r2SCAN meta-GGA run on AlBe₂Os₂Si in C2 finished: ρ_calc = 10.72 g/cm³, atomization energy per atom = 5.73 eV per atom, density of states at the Fermi level = 0.917 per eV per atom
r2SCAN meta-GGA run on Pt₂₄Mn₇Th in Pm-3m finished: ρ_calc = 17.77 g/cm³, energy above the lowest-energy combination of other phases = 32 meV per atom, atomization energy per atom = 5.72 eV per atom, density of states at the Fermi level = 0.77 per eV per atom
r2SCAN+rVV10 run on HgCs₂Se in Fm-3m finished: ρ_calc = 5.90 g/cm³, atomization energy per atom = 2.20 eV per atom
r2SCAN meta-GGA run on BaBeSiO2F4 in P21 finished: ρ_calc = 3.60 g/cm³, energy above the lowest-energy combination of other phases = 41 meV per atom, atomization energy per atom = 5.78 eV per atom
r2SCAN+rVV10 run on Zn3Sn3As2P4 in I-42d finished: ρ_calc = 4.93 g/cm³, energy above the lowest-energy combination of other phases = 4 meV per atom, atomization energy per atom = 3.24 eV per atom
r2SCAN+rVV10 run on Ti3SnO in Pm-3m finished: ρ_calc = 6.28 g/cm³, energy above the lowest-energy combination of other phases = 92 meV per atom, atomization energy per atom = 5.53 eV per atom, density of states at the Fermi level = 0.74 per eV per atom
r2SCAN meta-GGA run on GdNb2O6 in P-1 finished: ρ_calc = 5.87 g/cm³, energy above the lowest-energy combination of other phases = 88 meV per atom, atomization energy per atom = 6.89 eV per atom
r2SCAN meta-GGA run on CoTc₃ in P6₃/mmc finished: ρ_calc = 11.14 g/cm³, energy above the lowest-energy combination of other phases = -2 meV per atom, atomization energy per atom = 5.88 eV per atom, density of states at the Fermi level = 0.78 per eV per atom